First-principles data

Calculations on yttrium gallium nitride (Y3GaN) (#221) with r2SCAN, for the best-conducting or the mean polarisation yield a photon energy at which the interband ε_2 reaches 1 for the best-conducting or the mean polarization of 1.06 eV and a lowest plasmon resonance energy (max-conductivity or avg. polarization) of 0.72 eV.
Calculations on Ca2SnO4 (Pbam) with HSE06 yield a calculated band gap E_g of 4.55 eV. When Ca2SnO4 (Pbam) is measured, the band gap is 5.05 eV.
With Boltzmann equation in r2SCAN+D4, we obtain for 1T-ZrS2 (P-3m1) a r2SCAN BTE coherent share of κ_lat at 300 K of 0.88 %, an average lattice thermal conductivity at 300 K from the Boltzmann transport equation with r2SCAN of 12.09 W/mK, a r2SCAN+vdW average phonon linewidth-to-frequency ratio at 300 K of 4.1 %, a lowest directional κ_L at 300 K (r2SCAN, phonon BTE) of 2.57 W/mK and a lattice thermal conductivity anisotropy κ_max/κ_min at 300 K (dispersion-corrected r2SCAN) of 6.56. Experiment gives ZrS2 (P-3m1) a thermal conductivity of 2.22 W/(m K).
With r²SCAN, we obtain for the (105) face of dysprosium iron boride (DyFe2B2) (#139) a surface energy of 2.19 J m⁻².
With r2SCAN+rVV10, we obtain for CdZn4Te4S (#82) a bulk modulus of 54 GPa.
With r2SCAN+DMFT at 600 K with J = 0.97 eV and a fixed double counting, we obtain for iron gallium germanide (Fe3GaGe2) (#191) (j: 0.97, double counting: fixed, bands: r2scan, kelvin: 600) a change in resistivity ρ on lowering the assumed scattering rate from Γ to Γ/10 of 9 % and a κ_el (DMFT, PM phase, T = 600 K) of 10.5 W/mK.
With r2SCAN+rVV10, we obtain for the (111) zinc blende boron phosphide surface (remark: may be polar) a surface energy of 2.94 J m⁻².
With HSEsol, of the electrons alone, at long wavelengths, we obtain for holmium silver telluride (HoAgTe2) (#113) an optical birefringence of 0.131 and a refr. index of 3.092.